Computed values

[r²SCAN+rVV10] silylated α-cristobalite SiO2(101) (OSiMe3 coverage 2.4 nm⁻², OH coverage 2.4 nm⁻²), band of the symmetric C-H stretch of CH3 bonded to Si (the higher in wavenumber of 2 such; 2 modes per cell) at the reacting site after the step O-H* + HfCl4 → O-HfCl3* + HCl, lateral cell size 1.6 nm² (remark: such values missed their lab check in r2SCAN+rVV10; one of several forms of this termination; the product may have lower forms): harmonic vibrational frequency (intensity-weighted average) = 3017 cm^-1, Morse estimate of the anharmonic vibrational wave number = 2891 cm^-1, harmonic frequency of the deuterated isotopologue (D replacing H) = 2169 cm^-1